Computed values

formula  symmetry  system  theory  remark  result  measured
As1 B5 N4  P1, no. 1  -  r2SCAN+rVV10  -  formation energy -1.08 eV per atom  -
Au1 Mn1 Si2  P4/mmm, no. 123  -  r²SCAN  -  net magnetic moment 0.07 μB per atom  -
C2 Mn1 Y1  Pnma, no. 62  -  r²SCAN  -  largest atomic moment 2.07 μB; magnetisation 0.00 T; size of the spin polarisation at Fermi level 0.00 %; lead of parallel spins over the best other order -28 meV per magnetic atom  -
K2 Mo3 Na2 O12 V1  Cc, no. 9  -  r²SCAN  -  volume 14.9 Å³ per atom  -
MgAu3Al5  P4/nmm  -  r²SCAN  -  density 7.54 g/cm³; energy above competing phases 44 meV/atom; cohesive energy 3.77 eV/atom; states at Fermi level 0.30 per eV per atom  -
CsAgF3  I4/mcm  -  HSE06  -  calculated band gap 1.98 eV  -
Zn4MoN4  P1  -  r²SCAN  -  volume 12.6 Å³ per atom  -
O4 Sb1 Se1 V1  P1, no. 1  -  r2SCAN+U+rVV10  -  volume 14.2 Å³ per atom  -
B2 Co1 Fe1 Ni2  Fmm2, no. 42  -  r²SCAN  -  formation energy -0.22 eV per atom  -
Bi1 Se1 Y2  P63/mmc, no. 194  compare: mixture  RPBE against the same mixture relaxed again  -  energy in RPBE above the mixture of its competing phases 25 meV per atom  -
Ge1 Sr6  P-62m, no. 189  -  r²SCAN  the magnetic order is undecided  net magnetic moment 0.27 μB per atom  -
Ge1 Sc3  P63/mmc, no. 194  -  r²SCAN  -  net magnetic moment 0.59 μB per atom  -
La3V4O12  P42/mmc  -  r²SCAN  -  bulk modulus 193 GPa  -
Au1 Tl1 Zr1  F-43m, no. 216  -  SCAN  -  net magnetic moment 0.00 μB per atom  -
Cr2GeO5  P-1  -  r2SCAN+U  -  volume 10.6 Å³ per atom  -
post-aragonite strontium carbonate  -  -  r²SCAN  -  electronic permittivity by r2SCAN 2.94  -
C1 Ga1 Nb3  Cmcm, no. 63  -  r²SCAN  -  density 8.05 g/cm³; energy above competing phases -26 meV/atom; cohesive energy 6.53 eV/atom; states at Fermi level 0.46 per eV per atom  -
Ga1 Mn4 Zn3  Im-3m, no. 229  -  r²SCAN  -  net magnetic moment 1.86 μB per atom  -
La2 Te4 V1  Pbam, no. 55  -  r2SCAN+rVV10  -  net magnetic moment 0.00 μB per atom  -
ZrWSe4  P21/m  -  r2SCAN+rVV10  -  volume 23.2 Å³ per atom  -
CrHfNSe2  P-3m1  -  r2SCAN+rVV10  -  density 7.56 g/cm³; energy above competing phases 20 meV/atom; cohesive energy 5.50 eV/atom  -
O4 Ru1 Ti1  I41/a, no. 88  -  r2SCAN+U  -  net magnetic moment 0.00 μB per atom  -
Sr2RuO5  Pnma  -  r²SCAN  -  formation energy -2.16 eV per atom  -
ThNI (thorium nitride iodide)  P4/nmm, no. 129  -  HSE06  -  calculated least direct gap 3.61 eV  -
Be2AlO2N  Cmc21  -  r²SCAN  -  volume 8.0 Å³ per atom  -
CuO (copper monoxide)  C2/c, no. 15  -  r2SCAN+U+rVV10  -  density 6.90 g/cm³; energy above competing phases 67 meV/atom  CuO (monoclinic, C2/c): density = 6.45 g/cm³ (293 K)
Nb2 Sb1 Ti3  Amm2, no. 38  -  r²SCAN  -  volume 18.3 Å³ per atom  -
Au1 Mg1 O3 Y1  P3, no. 143  -  r²SCAN  -  density 6.93 g/cm³; energy above competing phases 118 meV/atom; cohesive energy 5.50 eV/atom  -
NaTi(CN2)2  R-3m  (21-34) surface  r²SCAN  -  surface energy 0.48 J/m²  -
Ir1 O7 Ta2  Pnna, no. 52  -  r2SCAN+rVV10  -  net magnetic moment 0.00 μB per atom  -
Mn4 Pd1 Pt3  I4/mmm, no. 139  -  r²SCAN  -  volume 14.7 Å³ per atom  -
Ge1 O3 Ti2  C2/m, no. 12  -  r2SCAN+U  -  largest atomic moment 0.63 μB; magnetisation 0.00 T; size of the spin polarisation at Fermi level 49 %; lead of parallel spins over the best other order -68 meV per magnetic atom  -